Ba2Hf2Se3Te3 (P-6m2), at 2 GPa
functional: DFT (PBE)
density of states within about 0.2 eV of the Fermi level: 0.287 states/eV per atom